Formula & Case & Theory & Remark & Result \\
\hline
AlN(0001) with a mixed 3:1 NH$_{2}$:NH$_{3}$ termination covering all outermost Al atoms & etch step *Al + *NH2 + HI(g) → *Al-I + NH3(g) (HI turning NH2 into NH3), cell area 1.00 nm² & r²SCAN+rVV10 & not checked against measurements; a better way to the gas may need less; a higher saddle may lie on the way; other bonds change too; the polar slab has an unscreened field; the saddle covers only a later part of the step; the saddle may be that of another motion & overall activation barrier including desorption (largest uphill energy difference from any state to a later one) 2.09 eV \\
β-Si3N4(0001) with 6.0 NH2 and 6.0 NH per nm² & Al atom (in C4H10AlO; bonded to O and C, and to 3 N of the surface) of the adsorbed product of the step N-H* + AlMe2(OiPr) → N-AlMe(OiPr)* + CH4, coverage 0.67 per nm² & r²SCAN+rVV10 & the product may have lower forms & d_Al-O 1.80 Å; d_Al-C 2.00 Å; shortest adsorbate–surface Al–N distance 1.88 Å; d$_{max}$(Al–N_surf) 2.26 Å; height above the topmost non-hydrogen atom of the adsorbate-free surface 0.2 Å \\
five-coordinate site of α-AlF$_{3}$(01$\bar{1}$2) & reaction Al(HCOO)2* + F* → Al vacancy + AlF(HCOO)2(g) at a top Al atom (originally bonded to 5 F), 1.92 nm² supercell & RPBE//r²SCAN+rVV10 & not checked against measurements; a state may be metastable & energy cost of releasing the etch product from the surface into the gas phase 2.94 eV \\
SiI$_{3}$* → SiI$_{2}$* + I* on the Si-terminated tetragonal MoSi$_{2}$(112) surface & - & harmonic transition-state theory on RPBE//rev-vdW-DF2 & - & log₁₀ of the forward rate constant k$_{f}$ (s⁻¹) at 200 °C 8.6; log₁₀ of the forward rate constant k$_{f}$ (s⁻¹) at 300 °C 9.4; log₁₀ of the forward rate constant k$_{f}$ (s⁻¹) at 400 °C 10.0 \\
transition state on the gas-phase abstraction pathway from YCl$_{3}$ + H to YCl$_{2}$ + HCl & reaction path with spin multiplicity 2 & ωB97X-D3(BJ) & - & imaginary frequency magnitude 172 cm⁻¹; Hirshfeld fragment charge (first reactant) -0.17 e; net spin population on the first reactant fragment 0.97 \\
amorphous SiO2 with 4.1 OH per nm² & reaction [C2H3O2]* + Ru(acac)2(CO)2 → [C2H3O2]Ru(acac)2(CO)* + CO (Ru(acac)2(CO)2 = bis(acetylacetonato)dicarbonylruthenium) at a full inhibitor layer of acetic acid (bound by AcOH + OH* → C2H3O2* + H2O; 3.4 per nm²), 1.45 nm² cell, gas at 10 Pa & transition-state theory on rev-vdW-DF2//r²SCAN+rVV10 & not checked against measurements; an unconfirmed saddle; crowded by its periodic images; one patch of a glass that a learned potential made; the separated products may be too high; the slab has a lower form; with estimated vibrations & log10 of the site-normalized net reaction rate in s⁻¹ at 150 °C, with competing channels neglected -21.4; log10 of the site-normalized net reaction rate in s⁻¹ at 250 °C, with competing channels neglected -18.1; log10 of the site-normalized net reaction rate in s⁻¹ at 350 °C, with competing channels neglected -15.8 \\
monoclinic hafnium oxide & point defect $\mathrm{Co_{i}}$, charge +3, spin 1, about Ci symmetry, nucleus: Hf with 7 O at 2.01 to 2.30 Å, 4.72 Å from the atom with the most spin, mean of 2 alike & DD-PBE0 on HSE06 geometries & hardly checked against measurements for such a metal; the isotropic part lacks core polarization & Hf-177 isotropic HFCC 0.99 MHz; dipolar ¹⁷⁷Hf hyperfine coupling constant T (A∥ = a$_{iso}$ + 2T) 0.35 MHz \\
amorphous InGaZnO4 of low density (5.24 g/cm³) & Ga atom (bonded to 4 O; 3.73 Å from the defect) at an O vacancy (charge 0; the missing O was bonded to 2 In and 2 Zn; nearest metals In at 2.1 Å, In at 2.1 Å, Zn at 2.5 Å, Zn at 2.6 Å and Ga at 3.7 Å) & r2SCAN & such values missed their lab check; a learned potential made the glass; includes a lasting rearrangement of the glass & ⁷¹Ga NMR quadrupolar coupling parameter C_Q 6.6 MHz; asymmetry η$_{Q}$ of the quadrupole coupling tensor 0.63 \\